Sr-Zn-Bi compound Sr6ZnBi2 in P-62m, no. 189, (10-10) slab, 22.9 Å film | DFT (PBEsol) | mean NN distance: 3.382 angstrom | geometric slab thickness excluding atomic radii: 21.45 angstrom | smallest interatomic separation: 3.268 angstrom